Task: estimate the r2SCAN+rVV10 result for TlPbPuBr₆ in #163.
Answer: sizes of spin moments (with spin-orbit coupling, Pu) 4.64 μB

Q: What does r2SCAN meta-GGA give for Ce₂PuTaN₆ in #14?
A: The sizes of spin moments (with spin-orbit coupling, Pu) is 2.54 μB and the net spin moment (with spin-orbit coupling) is 2.81 μB per formula unit.

Task: estimate the r2SCAN+rVV10 result for K₂PbUS₄ in #10.
Answer: sizes of spin moments (with spin-orbit coupling, U) 1.81 μB

Q: What does r2SCAN meta-GGA give for HfTa₄Fe₅ in #123?
A: The sizes of spin moments (with spin-orbit coupling, Hf) is 0.30 μB, the sizes of spin moments (with spin-orbit coupling, Ta) is 0.33 μB and the net spin moment (with spin-orbit coupling) is 4.20 μB per formula unit.

Q: What does r2SCAN+U give for Ca₁₅NiIr₄O₂₄ in #3?
A: The sizes of spin moments (with spin-orbit coupling, Ni) is 1.66 μB and the net spin moment (with spin-orbit coupling) is 1.39 μB per formula unit.

Task: estimate the r2SCAN meta-GGA result for TlMnIn₄S₈ in #160.
Answer: sizes of spin moments (with spin-orbit coupling, Mn) 4.23 μB

Task: estimate the r2SCAN+rVV10 result for Tl3US4 in Cmmm.
Answer: sizes of spin moments (with spin-orbit coupling, U) 1.11 μB

Q: What does r2SCAN meta-GGA give for BaPdCm2O5 in P4/mbm?
A: The sizes of spin moments (with spin-orbit coupling, Cm) is 6.13 μB.